- HfSnS3Se (space group P3m1): HSE06@PBE calculated band gap 1.25 eV
- SnS2, two-dimensional crystal, two layers, parallel, S over a deeper S: HSEsol calculated Eg^dir 2.512 eV
- Hf2Zr2CN3 (space group Cm), 4 + 4 superlattice: PBEsol calculated band gap 0.00 eV
- Fe4PdPtNi2 (space group P4/mmm), 2 + 2 superlattice: PBEsol net magnetization 1.62 Bohr magnetons per atom
- BiSbTe3, sheet, two layers, parallel, Te over a deeper Te: PBEsol+D3(BJ) (remark: doubtful) valence band maximum below the vacuum level 4.80 eV
- Au2Cu2In3Sn (space group Pmm2): PET-OMAD-S (machine-learned potential) average volume per atom 19.1 Å³ per atom
- YAl2SiGe (space group P3m1), 3 + 3 superlattice: PBEsol average volume per atom 20.0 Å³ per atom
- V2CP MAX phase (space group P63/mmc): MS2 (remark: doubtful: it includes the strain energy of another functional's geometry) formation energy from the elements -0.67 eV atom⁻¹